Simulation summary

With LAK on r²SCAN geometries, we obtain for an O atom (bonded to 2 In and 1 Ga; 3.28 Å from the defect) at an O vacancy (charge +2; the missing O was bonded to 1 In, 1 Ga and 1 Zn; nearest metals In at 1.9 Å, Zn at 2.0 Å, Ga at 2.5 Å, Ga at 3.1 Å and Ga at 3.3 Å) in InGaZnO4 quenched into the amorphous state at 270 K ps⁻¹ (remark: such values missed their lab check; a learned potential made the glass) a C_Q(¹⁷O) of -4.31 MHz.